[RPBE//rev-vdW-DF2] CH4* → CH3* + H* on a CoSi(100) slab (Co/Si-terminated) with a preadsorbed CH3 coverage of 6.8 nm⁻², surface cell area 1.17 nm² (remark: the reactant is unbound in this method, so this means little): activation barrier from the adsorbed reactant = 1.45 eV